Formula	Symmetry	Case	Method	Remark	Result
the gas-phase dissociative electron attachment e⁻ + WO(NH2) → WO⁻ + NH2	-	-	PBE0-D3(BJ)//ωB97X-D3(BJ)	not checked against measurements	thermochemical onset at 0 K 3.03 eV
clean Ru(0001) surface	-	(1-ethyl-1,4-cyclohexadiene)(ethylbenzene)ruthenium adsorbed on a full inhibitor layer of bis(dimethylamino)dimethylsilane (bound by SiMe2(NMe2)2 → SiC6H17N2* + ½ H2; 1.9 per nm²), less one molecule per cell,, 1.57 nm² cell, gas at 10 Pa	transition-state theory on optB88-vdW//r2SCAN+rVV10	not checked against measurements; with estimated vibrations	log10 θeq of the intact molecule at 250 °C, neglecting reactions -0.3
slab model of the orthorhombic Pca21 HfO2 (010) surface (free-standing, 6 cation layers)	-	polar axis c, with 3 H2O taken up on each face per 26 Å² cell	LDA on r2SCAN+rVV10 geometries	not checked against measurements; some molecules are loosely bound and turn easily; sensitive to the arrangement of H	absolute vacuum-level difference between the two surfaces 0.04 eV
a-SiO2 (4.1 OH/nm²)	-	reaction O-H* + Ru(EtCp)2 → O-Ru(EtCp)* + EtCpH (Ru(EtCp)2 = bis(ethylcyclopentadienyl)ruthenium) at a full inhibitor layer of butylphosphonic acid (bound by BuPO3H2 + OH* → PC4H10O3* + H2O; 3.4 per nm²), 1.45 nm² cell, gas at 10 Pa	transition-state theory on rev-vdW-DF2//r2SCAN+rVV10	not checked against measurements; from a constrained structure, not a true saddle; one patch of a glass that a learned potential made; the final products' energy is unknown; the slab has a lower form; with estimated vibrations	log10 of the net rate per site in s⁻¹ at 150 °C, for this reaction in the absence of competing ones -89.0; log10 of the net rate per site in s⁻¹ at 250 °C, for this reaction in the absence of competing ones -72.7; log10 of the net rate per site in s⁻¹ at 350 °C, for this reaction in the absence of competing ones -61.5
gaseous W(CO)5⁺	-	doublet, cation of: pentacarbonyltungsten	ωB97X-D3(BJ)	-	shortest center-to-ligand W-C distance 2.006 Å; max. central atom-ligand distance d(W-C) 2.108 Å; smallest angle between two W–C bonds at the same W atom 84 deg; maximum C-W-C angle 179 deg
amorphous indium gallium zinc oxide with an atomic ratio of In:Ga:Zn = 1:1:2	-	H atom (neighbours Zn at 1.80 Å (which has 3 O), Zn at 1.83 Å (4 O); nearest O at 2.32 and 2.42 Å) with the most spin in its sphere at interstitial H (charge 0; as H on metal; nearest metals Zn at 1.8 Å, Zn at 1.8 Å, Ga at 2.5 Å, Zn at 2.9 Å and Zn at 3.0 Å)	r²SCAN	a learned potential made the glass; the structure isn't a minimum in HSE06; this form is never the stable one in HSE06	site-projected s spin magnetisation (PAW sphere) 0.200 electrons
bare Rh(111)	-	O atom (bonded to C, and to Rh of the surface) of intact adsorbed EtCOOH, coverage 1.01 per nm²	r2SCAN ΔSCF on r2SCAN+rVV10 geometries	not checked against measurements	core-level O 1s binding-energy shift (relative to O bonded to C in gaseous EtCOOH, after adding the adsorbate-free surface's work function) -0.74 eV; initial-state part of the O 1s shift (relative to O bonded to C in gaseous EtCOOH, after adding the adsorbate-free surface's work function) 2.22 eV; final-state (screening) part of the O 1s shift (relative to O bonded to C in gaseous EtCOOH, after adding the adsorbate-free surface's work function) -2.96 eV
amorphous indium gallium zinc oxide with an atomic ratio of In:Ga:Zn = 1:2:1	-	O atom (neighbours Ga at 1.83 Å (which has 4 O), Ga at 1.85 Å (4 O), Zn at 1.99 Å (4 O); 3.11 Å from the defect) at an O vacancy (charge +2; the missing O was bonded to 3 Ga; nearest metals Ga at 2.5 Å, Ga at 2.6 Å, Ga at 2.8 Å, Zn at 3.5 Å and Ga at 3.6 Å)	LAK ΔSCF on r2SCAN geometries	not checked against measurements; a learned potential made the glass; includes a lasting rearrangement of the glass; without the cell's charged background, about 0.2 eV higher per unit of positive charge	O 1s core-level shift (CLS) from the mean O binding energy in the pristine film 0.42 eV
amorphous indium gallium zinc oxide with an atomic ratio of In:Ga:Zn = 3:1:1	-	O atom (bonded to 2 In and 1 Ga; 3.73 Å from the defect) at an O vacancy holding one H (charge -1; as H on metal; the missing O was bonded to 2 In and 1 Ga; nearest metals Ga at 1.9 Å, In at 2.2 Å, In at 2.5 Å, In at 3.5 Å and In at 3.7 Å)	r²SCAN	such values missed their lab check; a learned potential made the glass; it may ionize in a larger cell; metals trap two of the electrons, and in HSE06 such forms are almost never as stable as charge +1	¹⁷O quadrupolar coupling constant C_Q 5.17 MHz; η (EFG) 0.38
In2O3 in the amorphous state	-	O atom (of a hydroxyl; neighbours In at 2.24 Å (which has 5 O), In at 2.31 Å (6 O), In at 2.44 Å (5 O); H at 0.972 Å; 0.97 Å from the defect) at interstitial H (charge -1; as a hydroxyl; nearest metals In at 2.6 Å, In at 2.7 Å, In at 2.7 Å, In at 3.2 Å and In at 3.2 Å)	HSE06 ΔSCF on r2SCAN geometries	a learned potential made the glass; it may ionize in a larger cell; metals trap two of the electrons, and in HSE06 such forms are almost never as stable as charge +1; includes a lasting rearrangement of the glass; without the cell's charged background, about 0.2 eV higher per unit of positive charge	O 1s core-level shift (CLS) from the mean O binding energy in the pristine film 1.65 eV
silicon	-	substitutional sulfur dopant (S_Si), charge +1, 1 unpaired electron, no free-carrier scattering, 1e20 defects/cm³	r2SCAN + T-matrix and Boltzmann transport	this method missed its lab check on dopants that give free carriers; leaves out scattering by the defect's spin or reorientation	average inverse relaxation time for phonon-defect scattering at 1 THz (force-constant change ΔK only) 1.7 ns⁻¹; average inverse relaxation time for phonon-defect scattering at 1.5 THz (force-constant change ΔK only) 14 ns⁻¹; average inverse relaxation time for phonon-defect scattering at 2 THz (force-constant change ΔK only) 130 ns⁻¹; average inverse relaxation time for phonon-defect scattering at 3 THz (force-constant change ΔK only) 160 ns⁻¹; average inverse relaxation time for phonon-defect scattering at 4 THz (force-constant change ΔK only) 98 ns⁻¹; average inverse relaxation time for phonon-defect scattering at 6 THz (force-constant change ΔK only) 110 ns⁻¹
the reaction RhCl(PF3)2(g) + 2 Al(CH3)3(g) → RhAl(s) + Al(CH3)2Cl(g) + 2 PF3(g) + 4 CH3(g)	-	-	ωB97M-V with measured sublimation enthalpies and rev-vdW-DF2's formation energy of the solid	this method missed its lab check	298 K reaction enthalpy 3.06 eV
C in place of one Mo atom 2.4 Å below the Si-terminated Mo3Si(110) surface	-	-	rev-vdW-DF2	a host atom moved far off its site	height h of C above the top atoms of the bare surface -2.91 Å; off-center displacement of C 0.78 Å; C–Si nearest-neighbour distance 2.03 Å; C–Mo nearest-neighbour distance 2.25 Å; AIM atomic charge q_C -1.63 e; maximum atomic displacement d_max in the host 1.31 Å
Al-doped tetragonal (P42/nmc) HfO2 with Al on 6.25% of cation sites and compensating vacancies on 1.56% of O sites	-	clamped to the polar phase's (001) plane at -3% biaxial strain, in its own lowest orientation, one quasi-random Hf30Al2O63 cell	r2SCAN+rVV10	the tetragonal cell is distorted, and is tetragonal only on average	mass per unit volume 10.362 g cm⁻³; ω_eff of the polar phonons 273 cm^-1
bimolecular gas-phase exchange TiBr4 + SiH2I2 → TiBr3I + SiH2BrI	-	-	PBE0-D3(BJ)//ωB97X-D3(BJ)	not checked against measurements	reaction enthalpy ΔHr (298 K) 1.5 kJ/mol
P21/c HfO2 with 3.12% of the cations replaced by Ba, charge-balanced by O vacancies at 1.56% site concentration	-	clamped to the polar phase's (111) plane at 0% biaxial strain, in its own lowest orientation, one quasi-random Hf31BaO63 cell	r2SCAN+rVV10	not checked against measurements; the monoclinic phase is strongly distorted	energy relative to the polar orthorhombic Pca2_1 film 55.3 meV per formula unit
monoclinic IGZO	P2/m	hafnium replacing indium (Hf_In), with its cations ordered, in its lowest form at each charge	HSE	not checked against measurements	relaxation volume for q = +1, EF at the VBM 0.5 Å^3; ΔV_rel (q = +1, EF = EC) 4.2 Å^3; sensitivity of the defect formation energy to biaxial tensile strain in the (001) plane, charge state +1, electron chemical potential at the VBM 56 meV/%; dE_f/dε (uniaxial stress ∥ [100], tensile ε > 0, q = +1, EF = E_VBM) 2 meV/%
Sr/Sn co-doped zinc-blende GaN (8.33% Sr and 8.33% Sn, as fractions of cation sites)	-	stress-free, one quasi-random Ga40Sr4Sn4N48 cell	HSE06 on r2SCAN+rVV10 geometries	this method missed its lab check	calculated bandgap energy (counting any defect levels) 1.94 eV
β-Si3N4(0001) with 6.0 surface NH2 and 6.0 surface NH species per square nanometre	-	reaction N-HfCl2(NH2)* + NH3 → N-HfCl(NH2)2* + HCl (co-reactant's ligand exchange; following N-H* + HfCl4 → N-HfCl3* + HCl and then N-HfCl3* + NH3 → N-HfCl2(NH2)* + HCl; the grafted Hf is bonded to one N and three NH2 of the surface), 1.50 nm² cell	transition-state theory on rev-vdW-DF2//r2SCAN+rVV10	r2SCAN+rVV10 missed its lab check on barriers; the products lie above the transition state	lg(r/s⁻¹) per free surface site, gas → TS, 1 Torr, 100 °C -3.9; lg(r/s⁻¹) per free surface site, gas → TS, 1 Torr, 200 °C -2.6; lg(r/s⁻¹) per free surface site, gas → TS, 1 Torr, 300 °C -1.7; lg(r/s⁻¹) per free surface site, gas → TS, 1 Torr, 400 °C -1.1; log k (base 10, s⁻¹) relative to an intermediate as the starting state, T = 100 °C -1.0; log k (base 10, s⁻¹) relative to an intermediate as the starting state, T = 200 °C 1.9
the gas-phase reaction Ta(nPr)Cl4 → TaCl4 + nPr	-	-	CCSD(T)//PBE0-D3(BJ)	-	BDE at 298 K 220.5 kJ/mol
amorphous ternary oxide containing indium and zinc in a mole ratio of 5 to 1	-	O atom (bonded to 3 In and 1 Zn at 2.04 to 2.24 Å), defect-free, quenched sample 1	r2SCAN with semicore states	such values missed their lab check; a learned potential made the glass	¹⁷O quadrupolar coupling constant C_Q -2.72 MHz
BaTiO3 (perovskite, 8 f.u. cell, 2 Zr in place of Ti)	-	one quasi-random cell, stress-free, space group Cm, pseudocubic axes a ≤ b ≤ c	DFT-LDA	the same calculation in PBEsol on the r2SCAN+rVV10 structure missed its lab check	optical dielectric constant ε_opt (E ∥ a) 5.74; ε∞ (E ∥ b) 5.74; high-frequency relative permittivity parallel to the c axis 5.43
wurtzite-phase Al0.67Sc0.33N (0001) layer between two grounded Ti-terminated TiN (111) contacts	-	8 cation planes thick, ordered alloy with zigzag chains of the rarer cation, rock-salt TiN strained to fit the film, abrupt single-domain model, with 1 N added for each outermost cation at its top interface, polarized toward the top interface	LDA on r2SCAN+rVV10 geometries	not checked against measurements; the electrode is strained by up to 5.6%	Ez in the film (+z along the out-of-plane polarization) 7.1 MV/cm
gas-phase reaction GaF2Cl → GaF2 + Cl	-	-	PBE0-D3(BJ)	not checked against measurements	BDE at 298 K 395.3 kJ/mol; reaction entropy at 298 K and 1 bar 132 J/(mol K)
amorphous TiO2 with 4.1 OH per nm²	-	tricarbonyl(trimethylenemethane)ruthenium adsorbed on a full inhibitor layer of aniline (bound by aniline + OH* → C6H6N* + H2O; 2.7 per nm²), less one molecule per cell,, 1.46 nm² cell	optB88-vdW//r2SCAN+rVV10	not checked against measurements; one patch of a glass that a learned potential made	ΔE_ads for the molecularly adsorbed state (negative = stable) -0.91 eV
amorphous Ta2O5 with 4.7 OH per nm²	-	reaction O-Hf(C5H5)(NMe2)2* + H2O → O-Hf(C5H5)(NMe2)(OH)* + HNMe2 (co-reactant's ligand exchange; following O-H* + HfCp(NMe2)3 → O-Hf(C5H5)(NMe2)2* + HNMe2; the grafted Hf is bonded to one O of the surface), 1.27 nm² cell	ωB97M-V//r2SCAN+rVV10	r2SCAN+rVV10 missed its lab check on barriers; a higher saddle may lie on the way; a lower path may exist; one patch of a glass that a learned potential made; the barrier may be largely the molecule's release from another site	ΔE‡ (from the adsorbed state) 0.66 eV; ETS − E(separated reactants) -0.16 eV
the reaction CH3CCHC* → CH2CCHC* + H* on Ni/Si-terminated NiSi(010) (axes b < a < c)	-	-	optB88-vdW//rev-vdW-DF2	not checked against measurements	ΔEr (each adsorbed species calculated separately) 0.24 eV
amorphous In-Zn oxide (In:Zn = 1:3)	-	In atom (neighbours O at 2.07, 2.10, 2.21, 2.21 and 2.27 Å; nearest metal Zn at 3.37 Å; 4.42 Å from the defect) at an O vacancy (charge +1; the missing O was bonded to 2 In and 2 Zn; nearest metals In at 1.8 Å, In at 2.3 Å, Zn at 2.5 Å, Zn at 2.9 Å and Zn at 2.9 Å)	r²SCAN	not checked against measurements; a learned potential made the glass; it may ionize in a larger cell; this method's Ga and In couplings were 30 to 70% too small in two measured radicals; the isotropic part lacks core polarization; this form is never the stable one in HSE06	isotropic hyperfine interaction with the indium-115 nucleus 81.4 MHz; weakest principal hyperfine coupling to the indium-115 nucleus 80.8 MHz; ¹¹⁵In A-tensor principal value (middle by absolute value) 81.2 MHz; largest-magnitude principal value of the ¹¹⁵In hyperfine tensor 82.2 MHz
PtI* dissociation into Pt* + I* over Si-terminated PtSi(011) (axis order b < a < c)	-	-	rev-vdW-DF2	this method puts whole depositions too far uphill	ΔEr (each adsorbed species calculated separately) 0.16 eV
gaseous AsBr	-	name: arsenic monobromide	r2SCAN-D4//ωB97X-D3(BJ)	not checked against measurements	first vertical ionization energy 8.91 eV; adiabatic IP 8.83 eV; EA_v 1.19 eV; adiabatic electron affinity (AEA) 1.31 eV; negative-ion vertical detachment energy 1.40 eV
the gas-phase dissociative ionization e⁻ + Sn(O)Me → SnMe⁺ + O + 2 e⁻	-	-	B2GP-PLYP-D3(BJ)//ωB97X-D3(BJ)	not checked against measurements	thermochemical onset at 0 K 10.21 eV
CH2NCH2* → CH2NCH* + H* on the Mo/Si-terminated (110) surface of tetragonal MoSi2	-	-	rev-vdW-DF2	not checked against measurements	ΔEr (each adsorbed species calculated separately) 0.15 eV